Calculated properties

BiFe2I8 [Cm] was studied in r2SCAN+U+rVV10, where its average Bader charge of Bi equals 1.18 e, its average Bader charge of Fe equals 1.07 e and its average Bader charge of I equals -0.42 e. cubic Fe2RhGa [F-43m] was studied in r2SCAN, where its average Bader charge of Fe equals 0.29 e, its average Bader charge of Rh equals -0.87 e and its average Bader charge of Ga equals 0.30 e.